When N_{O}-N_{O} in cassiterite (SnO₂) (charge +1, spin 1/2, about C1 symmetry, nucleus: Sn with 5 O at 2.05 to 2.10 Å and 1 N at 2.17 Å, 2.95 Å from the atom with the most spin) is calculated with hybrid DFT (HSE06) (remark: this charge is never the stable one; the isotropic part lacks core polarization), the smallest-magnitude principal value of the ¹¹⁹Sn hyperfine tensor is -423 MHz, the intermediate-magnitude principal component of the tin-119 hyperfine interaction is -425 MHz and the largest-magnitude ¹¹⁹Sn A-tensor principal component is -500 MHz.